Computed values

c-Si, pair made of the C interstitial and substitutional Ga, charge 0, spin 1/2, about C2v symmetry, nucleus: Si with 1 C at 1.82 Å and 3 Si at 2.33 to 2.46 Å, 1.82 Å from the atom with the most spin, mean of 2 alike
functional: PBEsol on HSE06 geometries
remark: the isotropic part lacks core polarization
Si-29 contact hyperfine constant: 18.0 MHz
b(²⁹Si) (A∥ = a + 2b): 0.15 MHz

3C-SiC (F-43m), vacancy of C, 3C polytype, charge +1, spin 1/2, about Cs symmetry, nucleus: Si with 3 C at 1.86 to 1.90 Å, 3.04 Å from the atom with the most spin
functional: HSE06
remark: the isotropic part lacks core polarization
Si-29 contact hyperfine constant: -105 MHz
b(²⁹Si) (A∥ = a + 2b): -15.4 MHz

β-Si3N4, pair made of Si-site P and Si-site P, charge +1, spin 1/2, about C1 symmetry, nucleus: Si with 4 N at 1.72 to 1.75 Å, 5.99 Å from the atom with the most spin
functional: PBEsol on HSE06 geometries
remark: this charge is never the stable one; the isotropic part lacks core polarization
Si-29 contact hyperfine constant: -30.2 MHz
b(²⁹Si) (A∥ = a + 2b): -1.65 MHz